r2SCAN run on amorphous In-Ga-Zn oxide (In:Ga:Zn = 10:1:1), O atom (bonded to 3 In at 2.10 to 2.15 Å) (the lower in coupling of 2 such), defect-free, quenched sample 2 (remark: such values missed their lab check; a learned potential made the glass) finished: quadrupole coupling C_Q of ¹⁷O = 2.10 MHz, field-gradient asymmetry η = 0.14
r2SCAN run on a-InGaZnO (In:Ga:Zn = 1:3:2), O atom (bonded to 1 In, 1 Ga and 1 Zn at 1.83 to 2.19 Å), defect-free, melt-quenched sample 5 (remark: such values missed their lab check; a learned potential made the glass) finished: quadrupole coupling C_Q of ¹⁷O = 5.87 MHz, field-gradient asymmetry η = 0.37
r²SCAN+rVV10 run on free-standing (111) slab of monoclinic (P21/c) Hf₀.₅Zr₀.₅O₂ with 5 cation layers, alternating Hf/Zr layers, NH substituted for O at 4 site(s) per 49 Å² cell on each side (remark: not checked against measurements; sensitive to the arrangement of H) finished: mean bond length of N bound to 4 cations (at the face with the lower vacuum level) = 2.14 Å, mean Bader charge of N bound to 4 cations (at the face with the lower vacuum level) = -1.70 e, mean bond length of NH bound to 3 cations (at the face with the lower vacuum level) = 2.27 Å, mean Bader charge of NH bound to 3 cations (at the face with the lower vacuum level) = -1.27 e, mean bond length of NH2 bound to 2 cations (at the face with the lower vacuum level) = 2.32 Å, mean Bader charge of NH2 bound to 2 cations (at the face with the lower vacuum level) = -0.66 e
optB88-vdW//r²SCAN+rVV10 run on clean Cu(111), reaction RuO4 → RuO3* + O* at a full inhibitor layer of butylphosphonic acid (bound by BuPO3H2 → PC4H10O3* + ½ H2; 5.4 per nm²), surface cell area 1.48 nm² (remark: not checked against measurements; a higher saddle may lie on the way; from a constrained structure, not a true saddle; the inhibitors move aside, over an unknown barrier) finished: transition-state energy (relative to the separated reactants) = 1.97 eV, shift of the transition-state energy by the inhibitor (inhibited less uninhibited surface, each at its best site) = 3.86 eV
transition-state theory on r²SCAN+rVV10 run on amorphous SiO2 with 4.1 OH per nm², reaction O-H* + SiMe3Cl → O-SiMe3* + HCl (first ligand exchange), 1.45 nm² cell (remark: this method missed its lab check on barriers; one patch of a glass that a learned potential made; the reference surface relaxed to a lower form) finished: log10 of the rate constant of crossing the barrier in s⁻¹ (from the adsorbed state, 300 °C) = 0.3, log10 of the rate constant of crossing the barrier in s⁻¹ (from the adsorbed state, 400 °C) = 2.0
ωB97X-D3(BJ) run on gaseous GeCl3(OH)⁻, doublet, anion of: trichloro(hydroxy)germane finished: Hirshfeld charge on the Ge atom = 0.26 e, least positive Hirshfeld charge on one Cl atom = -0.39 e, most positive Hirshfeld charge on one Cl atom = -0.29 e, Hirshfeld charge on the hydroxo ligand = -0.25 e, Hirshfeld spin population on the Ge atom = 0.46, lowest Hirshfeld spin population on one Cl atom = 0.09
r²SCAN ΔSCF on r²SCAN+rVV10 geometries run on clean NiAl(110), surface Al atom (bonded to 6 Ni and 4 Al, and to O of the adsorbate; 0.1 Å above the adsorbate-free surface's top heavy atom; one of 2 alike) beside intact adsorbed Cr(CO)6, θ = 1.08 nm⁻² (remark: its lab check passed, but had no case like this; at best metastable, as a reacted form is lower) finished: core-level Al 2p3/2 binding-energy shift (relative to the substrate's own line) = 0.60 eV, initial-state part of the Al 2p3/2 shift (relative to the substrate's own line) = 0.65 eV, final-state (screening) part of the Al 2p3/2 shift (relative to the substrate's own line) = -0.05 eV
rev-vdW-DF2 run on SiF3 adsorbed on Si-terminated C49-TiSi2(021) (axes a < c < b) finished: shortest bond from adsorbate Si to surface Si = 2.33 Å, longest F-Si bond length within the adsorbate = 1.61 Å
optB88-vdW//r²SCAN+rVV10 run on clean TiN(100), RuO4 adsorbed on a full inhibitor layer of pyridine (bound by pyridine → C5H4N* + ½ H2; 4.5 per nm²), less one molecule per cell,, surface cell area 1.78 nm² (remark: not checked against measurements; its electronic state is in doubt) finished: molecular adsorption energy (negative if bound) = -5.03 eV
DLPNO-CCSD(T)/CBS//B3LYP-D4 plus ωB97M-V/SMD solvation run on solution reaction HF + Si(OH)₃(OB(OH)₂) → B(OH)₃ + SiF(OH)₃ (solvent: water), 1 mol dm⁻³ in pure water, undissociated forms, no explicit solvent (remark: ωB97M-V favors borates' fluorination far too much, to judge by measurements; the continuum hydrates HF too weakly) finished: Gibbs energy of reaction at 25 °C = -44.7 kJ/mol
r2SCAN run on a-InGaZnO (In:Ga:Zn = 4:1:1), In atom (neighbours O at 2.06, 2.10, 2.10, 2.11 and 2.45 Å; nearest metal Ga at 3.01 Å; 2.39 Å from the defect) at an O vacancy (charge +2; the missing O was bonded to 3 In and 1 Ga; nearest metals In at 2.2 Å, In at 2.3 Å, In at 2.4 Å, Ga at 2.4 Å and In at 3.1 Å) (remark: not checked against measurements; a learned potential made the glass; without the cell's charged background, about 0.2 eV higher per unit of positive charge; with the core hole its sign may differ) finished: initial-state In 1s binding-energy shift (relative to its element's mean in the defect-free film) = 0.65 eV, initial-state In 1s binding-energy shift (relative to the same atom without the defect) = 0.82 eV
HSE06 on r²SCAN geometries run on Ga₂O₃ in the amorphous state, O atom (bonded to 3 Ga; 3.54 Å from the defect) (the lower in coupling of 2 such) at interstitial H (charge +1; as a hydroxyl; nearest metals Ga at 2.4 Å, Ga at 2.5 Å, Ga at 2.8 Å, Ga at 3.3 Å and Ga at 3.3 Å) (remark: such values missed their lab check; a learned potential made the glass; includes a lasting rearrangement of the glass) finished: quadrupole coupling C_Q of ¹⁷O = 3.84 MHz
HSE06 on r²SCAN geometries run on amorphous InGaZnO4 (cooled at 3 K/ps), O atom (bonded to 3 In and 1 Zn at 2.11 to 2.17 Å), defect-free, quenched sample 3 (remark: such values missed their lab check; a learned potential made the glass) finished: quadrupole coupling C_Q of ¹⁷O = 3.71 MHz
r2SCAN run on S substituting for Co at the coincidence interface of B20 CoSi(001) with Ta-terminated WC-type TaN(0001), one solute atom per 1.54 nm², matched at 8:21 surface cells, rotated by 0°, TaN strained by -0.5% and -1.5% (remark: not checked against measurements; an idealized interface, with no sites tried inside the TaN; the host has moments that may be an artifact; the interface was relaxed in a higher electronic state; the solute relaxes over 1 Å off that site) finished: segregation energy from a substitutional site in bulk CoSi (negative if bound) (most stable site) = -3.48 eV
r²SCAN-D4//ωB97X-D3(BJ) run on gas-phase dissociative electron attachment e⁻ + GaMe3(OH2) → GaMe3⁻ + H2O (remark: not checked against measurements) finished: thermochemical threshold energy at 0 K = 0.46 eV
ωB97X-D3(BJ) run on transition state of the gas-phase reaction Hf(CH3)2Cp2 + cyclo[NHSiH2NHSiH2] → Hf(NHSiH2NHSiH2CH3)(CH3)Cp2, singlet path; second reactant: a molecular model of a silazane ring of two Si; surface modeled: silicon nitride finished: Hf-C distance (breaking bond) = 2.56 Å, Hf-C Mayer bond order (breaking bond) = 0.67, Si-N distance (breaking bond) = 1.81 Å, Si-N Mayer bond order (breaking bond) = 0.83, Hf-N distance (forming bond) = 2.35 Å, Hf-N Mayer bond order (forming bond) = 0.45
r²SCAN+rVV10 run on gaseous (tert-butyl)tris(dimethylamido)tin (Sn(tBu)(NMe2)3), N atom (bonded to 2 C and Sn; one of 3 alike), isolated-molecule calculation finished: bond length N-C = 1.45 Å, bond length N-Sn = 2.03 Å
binary-encounter-Bethe (BEB) theory on Hartree-Fock orbitals with an ωB97M-V threshold run on gaseous AlCl(NCO), name: chloro(isocyanato)aluminium (remark: not checked against measurements) finished: peak total electron-impact ionization cross section = 9.73 Å², electron energy at the peak of the ionization cross section = 76 eV
scalar-relativistic r²SCAN run on two-atom system of uncharged W and Re in free space, lowest-lying state found, unrestricted orbitals finished: expectation value of S² (0.45 Å apart) = 0.75, expectation value of S² (0.5 Å apart) = 0.75, expectation value of S² (0.6 Å apart) = 1.76, expectation value of S² (0.7 Å apart) = 3.75, expectation value of S² (0.8 Å apart) = 3.76, expectation value of S² (0.9 Å apart) = 1.39
ωB97X-D3(BJ) run on gaseous GaMeI, name: iodo(methyl)gallium finished: Hirshfeld charge on the Ga atom = 0.31 e, Hirshfeld charge on the methyl ligand = -0.11 e, Hirshfeld charge on the I atom = -0.20 e, Hirshfeld spin population on the Ga atom = 0.66, Hirshfeld spin population on the methyl ligand = 0.19, Hirshfeld spin population on the I atom = 0.16
r2SCAN run on B4 ZnO, defect pair of Zn-site Sn and a Zn vacancy (Sn_Zn–V_Zn), net charge 0 e (remark: such values missed their lab check, which had only other elements) finished: initial-state Zn 2p binding-energy shift from the perfect crystal (mean over 2 atoms 2.9 Å from the defect's centre) = 0.35 eV, initial-state Zn 2p binding-energy shift from the perfect crystal (one atom 3.5 Å from the defect's centre) = 0.47 eV, initial-state Zn 2p binding-energy shift from the perfect crystal (one atom 4.1 Å from the defect's centre) = -0.41 eV, initial-state Zn 2p binding-energy shift from the perfect crystal (one atom 4.2 Å from the defect's centre) = -0.41 eV, initial-state Zn 2p binding-energy shift from the perfect crystal (mean over 2 atoms 4.3 Å from the defect's centre) = -0.38 eV
r²SCAN+rVV10 run on clean GaN(10-10), reaction MoO2Cl2 → MoO2Cl* + Cl* (dissociative adsorption), 0.99 nm² supercell (remark: the saddle covers only a later part of the step; the saddle may be that of another motion) finished: Mo-N distance at the transition state (a bond that the reaction forms) = 3.34 Å, Cl-Ga distance at the transition state (a bond that the reaction forms) = 2.16 Å, Mo-Cl distance at the transition state (a bond that the reaction breaks) = 3.61 Å, lower bound on the transition state's imaginary frequency = 56 cm-1
optB88-vdW//r²SCAN+rVV10 run on amorphous Al₂O₃ with 7.2×10¹⁴ OH/cm², reaction MoCl5 → MoCl4* + Cl* at a full inhibitor layer of butanoic acid (bound by nPrCOOH + OH* → C4H7O2* + H2O; 4.5 per nm²), less one molecule per cell,, surface cell area 1.11 nm² (remark: not checked against measurements; one patch of a glass that a learned potential made; the reference layer relaxed to a lower form; the slab has a lower form) finished: reaction energy (from the separated reactants to the adsorbed products) = -0.46 eV
r²SCAN-D4//ωB97X-D3(BJ) run on gaseous Bi(vinyl)3, name: trivinylbismuth (remark: not checked against measurements; the ion is at best metastable) finished: adiabatic electron affinity = -0.02 eV, anion vertical detachment energy = 0.74 eV
ωB97X-D3(BJ) run on intermediate in the gas-phase exchange of ligands between TaI₅ and Al(CH₃)₂Cl to give TaClI₄ and Al(CH₃)₂I, singlet, both breaking and forming bonds present finished: entropy at 298 K and 1 bar relative to the separated reactants = -186.7 J/(mol K), total Hirshfeld charge on the first reactant's atoms = 0.07 e
r2SCAN run on interstitial F in amorphous In-Zn-O with an In/Zn atomic ratio of 1/5, Fermi level at the conduction band edge, relative to ½F₂ (remark: a learned potential made the glass; not checked against measurements) finished: standard deviation over sites of the formation energy (charge -1) = 0.31 eV
ωB97M-V//r²SCAN+rVV10 run on OH adsorbed on a free monolayer of h-BN, coverage 0.74 per nm², intact (remark: not checked against measurements) finished: adsorption energy (negative if bound) = -0.11 eV
r²SCAN+rVV10 run on bare Pt(111), reaction HfCpCl3 → HfCl3* + C5H5* (HfCpCl3 = trichloro(cyclopentadienyl)hafnium), 1.07 nm² cell (remark: this method missed its lab check on barriers; a lower path may exist; its electronic state is in doubt; the saddle covers only part of the step) finished: activation barrier (from the adsorbed state) = 0.65 eV, transition-state energy (relative to the separated reactants) = -1.35 eV
r2SCAN run on a-InGaZnO (In:Ga:Zn = 2:3:1), O atom (bonded to 3 In and 1 Zn at 1.98 to 2.22 Å), defect-free, melt-quenched sample 2 (remark: such values missed their lab check; a learned potential made the glass) finished: quadrupole coupling C_Q of ¹⁷O = 1.44 MHz, field-gradient asymmetry η = 0.28
r²SCAN with HSE06 band edges run on anatase TiO₂ (space group I4₁/amd), Ta interstitial (Taᵢ) (remark: a lower state may be missing; spin-orbit coupling matters here, and is left out; less sure for a partly filled d or f shell; an unsure finite-size correction; the host's gap is unsure) finished: transition level above valence band (+5/+3) = 3.19 eV, transition level below conduction band (+5/+3) = 0.44 eV
LC-ωPBE-D3(BJ)/SMD//B3LYP-D4 run on Si-N hydrolysis in Si(NH₂)₃-NHSiH₃ (SiN cluster model, aqueous, F⁻-assisted), microsolvated by 3 extra waters, 1 mol/L etchant, associative route (remark: this method missed its lab check) finished: Gibbs energy of the reactant complex relative to the separated reactants (25 °C) = 22.9 kJ/mol, Gibbs energy of the first transition state relative to the separated reactants (Si-O forms and 2 H transfers, 25 °C) = 82.3 kJ/mol, Gibbs energy of the first intermediate relative to the separated reactants (adduct, 25 °C) = 17.1 kJ/mol, Gibbs energy of the second transition state relative to the separated reactants (H transfer, 25 °C) = 52.5 kJ/mol, Gibbs energy of the second intermediate relative to the separated reactants (adduct, 25 °C) = 51.8 kJ/mol, Gibbs energy of the third intermediate relative to the separated reactants (adduct, 25 °C) = 45.7 kJ/mol
RPBE ΔSCF on r²SCAN+rVV10 geometries run on gaseous triisopropoxoaluminium (Al(OiPr)3), C atom (bonded to 3 H and C; one of 6 alike), isolated-molecule calculation (remark: its lab check passed, but lacked some of these elements) finished: core-level C 1s binding energy (from the vacuum level, calibrated to one measured line) = 290.23 eV, core-level C 1s binding-energy shift (relative to C bonded to 4 H in gaseous CH4) = -0.61 eV